[B2GP-PLYP-D3(BJ)//ωB97X-D3(BJ)] the gas-phase dissociative ionization e⁻ + CH2NMe2 → NMe2⁺ (rearranged) + CH2 + 2 e⁻, parent molecule: dimethylaminomethyl radical (remark: not checked against measurements): 0 K thermochemical limit for the reaction = 9.81 eV
[r²SCAN] Re (rhenium) in P63/mmc, vacancy-mediated manganese diffusion, substitutional on the Re site, paired with V_Re: Bader charge of Mn in the lowest-energy configuration = 0.54 e, magnetic moment of the manganese atom in the minimum-energy configuration = 2.92 Bohr magnetons, ground-state relaxation volume = -6.4 Å3, nearest manganese-rhenium separation in the lowest-energy state = 2.69 Å
[r²SCAN+rVV10//rev-vdW-DF2] elementary step cyclo[C(CH3)CHCCHCH]* → cyclo[C(CH2)CHCCHCH]* + H* on D0₂₃-type ZrAl3(110) with Al termination (remark: the same calculation in rev-vdW-DF2 missed its lab check): forward activation barrier from the adsorbed reactant = 1.26 eV
[rev-vdW-DF2] TiSi(210) slab with one Ge atom substituted at the Si site 3.4 Å below its Si/Ti-terminated surface, setting with a > c > b: vertical position of Ge above the clean surface's outermost atoms = -3.32 Å, off-site relaxation distance of germanium = 0.06 Å, distance between Ge and the closest Si atom = 2.45 Å, distance between Ge and the closest Ti atom = 2.54 Å, q_Bader(Ge) = -1.20 e, largest shift in a host atom's position = 0.06 Å
[PBEsol ΔSCF on r²SCAN+rVV10 geometries] hydroxylated MgO(111) surface with 13.1 bridging OH groups per nm², W atom (in F5W; bonded to 5 F, and to O of the surface) of reacted WF6 (split into F5OW (with O from the slab, with no bond to the surface) and F (on Mg)), coverage = 1.09/nm2 (remark: not checked against measurements; other products may be lower; less sure, as electrons probably drifted into a level that the hole pulls down; less sure for a transition metal in a compound): W 4f7/2 XPS peak shift in binding energy, referenced to W with 6 bonded F neighbours in WF6 vapour = -5.83 eV
[rev-vdW-DF2] interstitial tellurium within the layer of free-standing single-layer 2H-MoTe2 (remark: the same atoms are lower as another defect; such values missed their lab check): (+/0) thermodynamic transition level above the valence band edge = 0.38 eV, (0/-) thermodynamic transition level below the conduction band edge = -0.01 eV
[B3LYP-D4/C-PCM with no outer waters] [Ru(NO3)2(H2O)4]⁰(aq), octahedral, singlet, ligand bound by 2 O; ligand, in any protonation state: nitrate: oxygen–hydrogen bond length for the most positive hydrogen = 0.972 Å, ZPVE = 352.5 kJ mol⁻¹, ligancy of Ru = 6
[dielectric-dependent r²SCAN hybrid on r²SCAN geometries] SiC in F-43m, N on C's site at the C core of the 30° Shockley partial, Burgers vector 1/6⟨112⟩, line along ⟨110⟩, glide plane (111), core structure: glide set, with its core atoms paired along the line, one defect per 12.3 Å of line (remark: the same calculation in r2SCAN missed its lab check in Si): dislocation binding energy with the Fermi level at the middle of the band gap, positive if attractive, defect charge +1 in the bulk and 0 at the dislocation core = 1.21 eV